Calculated properties

LaPt2GaSi [P4/nmm] was studied in r²SCAN, where its imaginary dielectric function ε2 (interband only) at 3 eV equals 9.6 and its imaginary dielectric function ε2 (interband only) at 5 eV equals 8.7.
fluorite-type PtSn2 was studied in r²SCAN, where its imaginary dielectric function ε2 (interband only) at 0.5 eV equals 26, its imaginary dielectric function ε2 (interband only) at 0.75 eV equals 27, its imaginary dielectric function ε2 (interband only) at 1 eV equals 27, its imaginary dielectric function ε2 (interband only) at 1.25 eV equals 21, its imaginary dielectric function ε2 (interband only) at 1.5 eV equals 17 and its imaginary dielectric function ε2 (interband only) at 2 eV equals 30.
Within r²SCAN, Sc2Ni2Cu [Immm] is found to have an imaginary dielectric function ε2 (interband only) at 0.5 eV of 76, an imaginary dielectric function ε2 (interband only) at 0.75 eV of 45, an imaginary dielectric function ε2 (interband only) at 1 eV of 33, an imaginary dielectric function ε2 (interband only) at 1.25 eV of 25, an imaginary dielectric function ε2 (interband only) at 1.5 eV of 22 and an imaginary dielectric function ε2 (interband only) at 2 eV of 21.
Within r²SCAN, TiVMoMn [F-43m] is found to have an imaginary dielectric function ε2 (interband only) at 0.5 eV of 60, an imaginary dielectric function ε2 (interband only) at 0.75 eV of 38, an imaginary dielectric function ε2 (interband only) at 1 eV of 38, an imaginary dielectric function ε2 (interband only) at 1.25 eV of 32, an imaginary dielectric function ε2 (interband only) at 1.5 eV of 25 and an imaginary dielectric function ε2 (interband only) at 2 eV of 25.
Within r²SCAN, LaWC2 [Pnma] is found to have an imaginary dielectric function ε2 (interband only) at 3 eV of 12 and an imaginary dielectric function ε2 (interband only) at 5 eV of 9.3.
Within r²SCAN, V2WSi2 [P4/mbm] is found to have an imaginary dielectric function ε2 (interband only) at 0.5 eV of 80, an imaginary dielectric function ε2 (interband only) at 0.75 eV of 40, an imaginary dielectric function ε2 (interband only) at 1 eV of 42, an imaginary dielectric function ε2 (interband only) at 1.25 eV of 33, an imaginary dielectric function ε2 (interband only) at 1.5 eV of 22 and an imaginary dielectric function ε2 (interband only) at 2 eV of 19.
Within r²SCAN, Ca2YAg3 [Cmmm] is found to have an imaginary dielectric function ε2 (interband only) at 3 eV of 4.2 and an imaginary dielectric function ε2 (interband only) at 5 eV of 3.4.
SrScIn2 [Pmma] was studied in r²SCAN, where its imaginary dielectric function ε2 (interband only) at 0.5 eV equals 39, its imaginary dielectric function ε2 (interband only) at 0.75 eV equals 27, its imaginary dielectric function ε2 (interband only) at 1 eV equals 27, its imaginary dielectric function ε2 (interband only) at 1.25 eV equals 25, its imaginary dielectric function ε2 (interband only) at 1.5 eV equals 22 and its imaginary dielectric function ε2 (interband only) at 2 eV equals 20.
Ca2TlN [Cmcm] was studied in r²SCAN, where its imaginary dielectric function ε2 (interband only) at 0.5 eV equals 51, its imaginary dielectric function ε2 (interband only) at 0.75 eV equals 15, its imaginary dielectric function ε2 (interband only) at 1 eV equals 6.3, its imaginary dielectric function ε2 (interband only) at 1.25 eV equals 5.5, its imaginary dielectric function ε2 (interband only) at 1.5 eV equals 8.0 and its imaginary dielectric function ε2 (interband only) at 2 eV equals 8.1.
Within r²SCAN, BaMgAu4Sn2 [R-3m] is found to have an imaginary dielectric function ε2 (interband only) at 0.5 eV of 49, an imaginary dielectric function ε2 (interband only) at 0.75 eV of 85, an imaginary dielectric function ε2 (interband only) at 1 eV of 57, an imaginary dielectric function ε2 (interband only) at 1.25 eV of 36, an imaginary dielectric function ε2 (interband only) at 1.5 eV of 25 and an imaginary dielectric function ε2 (interband only) at 2 eV of 16.
BaIn2Al2 [P4/nmm] was studied in r²SCAN, where its imaginary dielectric function ε2 (interband only) at 3 eV equals 16 and its imaginary dielectric function ε2 (interband only) at 5 eV equals 4.1.
Sc3Ru4In [R-3m] was studied in r²SCAN, where its imaginary dielectric function ε2 (interband only) at 3 eV equals 15 and its imaginary dielectric function ε2 (interband only) at 5 eV equals 13.